With r2SCAN+rVV10, we obtain for Ta2Se3S6 (space group P-1) a volume of 25.5 Å³ per atom.
Calculations on Rh₂Ir₃Cu intermetallic (space group C2/c) with r2SCAN yield a mean Bader basin volume (Rh) of 13.5 Å³, a mean Bader basin volume (Ir) of 15.0 Å³ and a mean Bader basin volume (Cu) of 10.4 Å³.
Calculations on In2NpO6 (space group P42/mnm) with r2SCAN yield a formation energy of -2.34 eV per atom.
With r2SCAN, we obtain for La2Fe2O5S2 (space group C2/m) an electron density of states mass of 1.2 m_e, an effective density of conduction states at 300 K of 3.4e+19 per cm³, a distance to the next conduction band of its spin of 0.16 eV, a hole mass of 2.4 m_e, a hole density of states mass of 5.0 m_e and an effective density of valence states at 300 K of 2.8e+20 per cm³.